Computed values

compound; system; functional; remark; NQCC C_Q for ²H [MHz]; η (EFG)
a-Ga2O3; "H atom (neighbours Ga at 1.57 Å (which has 3 O), Ga at 1.85 Å (4 O); nearest O at 2.28 and 2.29 Å) at interstitial H (charge -1; as H on metal; nearest metals Ga at 1.6 Å, Ga at 1.8 Å, Ga at 2.8 Å, Ga at 2.8 Å and Ga at 3.0 Å)"; HSE06 on r2SCAN geometries; "such values missed their lab check, which had only other elements; a learned potential made the glass; usually not the lowest form at this charge; includes a lasting rearrangement of the glass"; 0.092; 0.24
a-InGaZnO (In:Ga:Zn = 1:2:1); "H atom (neighbours In at 1.70 Å (which has 5 O); nearest O at 2.17 and 2.64 Å) at interstitial H (charge -1; as H on metal; nearest metals In at 1.7 Å, Ga at 2.5 Å, Ga at 3.1 Å, Ga at 3.1 Å and In at 3.2 Å)"; HSE06 on r2SCAN geometries; "such values missed their lab check, which had only other elements; a learned potential made the glass; usually not the lowest form at this charge"; 0.066; 0.09